Computed values

1. NaLiSn4Cl10 (sodium lithium tin chloride) (I422, #97), at a pressure of 2 GPa: HSE06@PBE calculated smallest direct gap 3.614 eV
2. hafnium oxide (HfO2), freestanding sheet: PBEsol (remark: doubtful) mean distance to the nearest neighbour 2.085 Å, mean distance from the Hf site to its 6 nearest neighbours 2.085 Å
3. Zr2GeC (P63/mmc), on the lattice of Zr2PbC: HSE06 density of states within about 0.2 eV of the Fermi level 0.335 states/eV per atom
4. Cd2Zn2S3Se (R3m, #160): HSE06 lattice constant a 4.041 Å, lattice constant c 39.87 Å, density 4.689 g/cm³, mean distance to the nearest neighbour 2.446 Å
5. Co-Ni compound Co7Ni5 (Pmm2, #25): HISS (remark: doubtful: the cell isn't fully relaxed) net magnetic moment 1.55 μB/atom
6. Ir-Pt-Al compound Ir3Pt2Al5 (P4/mmm, #123), (001) in-plane biaxial strain of +2%: OFR2 volume 13.8 Å³/atom
7. C13H16Ru (P212121), at 2 GPa: HLE17 mean electron effective mass 5.13 m_e
8. In2HfC (indium hafnium carbide) (P63/mmc, #194): LDA density of states within about 0.2 eV of the Fermi level 0.777 states/eV per atom
9. CdSnSSe (P63mc): MS0 mean electron effective mass 0.77 m_e
10. Ta-W-Co compound TaWCo6 (Pmm2, #25), +2% biaxial (001) strain at constant perpendicular cell length: HSE06 (remark: doubtful: the cells may be in different spin or electronic states, so their differences needn't come from the stated change) net magnetic moment 1.09 μB/atom
11. chromium(II) sulfide (CrS) (P63/mmc, #194), (0001) in-plane biaxial strain of +2.4%: LDA density of states within about 0.2 eV of the Fermi level 1.080 states/eV per atom, mean Fermi velocity 2.139 10⁵ m/s, largest spin moment on one atom 1.765 μB, magnetocrystalline anisotropy (positive for an easy axis) -0.014 meV/atom, magnetocrystalline anisotropy per volume (positive for an easy axis) -0.177 MJ/m³, orbital moment of the most magnetic element -0.028 μB; vs experiment: unstrained CrS (monoclinic, C2/c): ordered moment 3.4 μB (for Cr, neutron diffraction)
12. Xe (P63/mmc), at 8 GPa: rVV10 calculated smallest direct gap 6.430 eV; vs experiment: Xe (solid, Fm-3m) at ambient pressure: band gap 9.3 eV (55 K)